| formula | system | functional | remark | result |
|---|---|---|---|---|
| amorphous SiO2 with 4.1 OH per nm² | Mo(CO)6 adsorbed on a full inhibitor layer of methanesulfonic acid (bound by MeSO3H + OH* → CH3SO3* + H2O; 3.4 per nm²), 1.45 nm² cell | r2SCAN+rVV10 | one patch of a glass that a learned potential made; the slab has a lower form | shortest distance from the molecule's O to the surface's Si 3.16 Å; height of the precursor's Mo above the undisturbed layer's top heavy atom 1.0 Å; net Bader charge of the adsorbed molecule -0.01 e |
| bare C54-TiSi2(001) | butanal adsorbed, 1.57 nm² cell | r2SCAN+rVV10 | the adsorbed molecule has a nearly broken bond; the slab has a lower form | shortest distance from the molecule's O to the surface's Si 1.80 Å; shortest distance from the molecule's C to the surface's Si 1.97 Å; shortest distance from the molecule's O to the surface's Ti 2.22 Å; elongation of the molecule's most stretched C-O bond on adsorption 21 %; net Bader charge of the adsorbed molecule -1.54 e |